First-principles data

| formula | system | method | remark | infrared (IR) absorption intensity lost per simulation cell, as for one line of the same height [km/mol] |
|---|---|---|---|---|
| hydroxylated monoclinic HfO2(-111), with 2.3 terminal OH and 2.3 bridging OH per nm² | loss peak (mostly the O-H stretch of hydrogen-bonded OH bonded to two Hf) in the infrared difference spectrum (after less before, reacting groups only, field normal to the surface, 20 cm-1 line width) of the step O-H* + AlMe3 → O-AlMe2* + CH4, 1.3 nm² cell | r2SCAN+rVV10 | not checked against measurements; the product may have lower forms | 38 |
| hydroxylated α-Al2O3(0001), with 15.3 bridging OH per nm² | loss peak (mostly the umbrella of CH3 bonded to Si) in the infrared difference spectrum (after less before, reacting groups only, field normal to the surface, 20 cm-1 line width) of the step O-SiMe3* + ZnEt2 → O-ZnEt* + SiMe3Et (earlier: SiMe3(NMe2) binds at O-H and loses NMe2 as HNMe2), 1.4 nm² cell | r2SCAN+rVV10 | not checked against measurements; the product may have lower forms | 28 |